DFT results

compound & system & method & remark & result \\
\hline
adsorbate-free buckled-dimer Si(100)-p(2×2) surface & one impact of a neutral 75 eV Ar atom, incident perpendicular to a 0 K slab, targeted 0.1 Å from the uppermost Si atom, undeflected path passing 0.10 Å from a top Si atom and 1.82 Å from one 1.4 Å below the top, depths positive below and negative above the uppermost host atom & r2SCAN molecular dynamics & one trajectory, not a mean & projectile KE after 25.6 fs 2.32 eV; projectile KE after 48.5 fs 1.01 eV; projectile KE after 123 fs 0.34 eV; projectile KE after 207 fs 0.54 eV; projectile KE after 276 fs 0.88 eV; projectile KE after 333 fs 1.17 eV \\
clean Mo(110) & one impact of a neutral 35 eV Ar atom, θ = 0° from the surface normal, impact parameter b = 0.87 Å (Mo, top layer) and 0.84 Å (Mo, depth 2.1 Å), T_slab = 0 K, depth = 0 at the topmost host atom, negative above & r2SCAN molecular dynamics & one trajectory, not a mean & projectile KE after 1 fs 35.03 eV; projectile KE after 6 fs 35.00 eV; projectile KE after 11 fs 34.80 eV; projectile KE after 16 fs 33.77 eV; projectile KE after 21.3 fs 26.72 eV; projectile KE after 26.4 fs 11.44 eV \\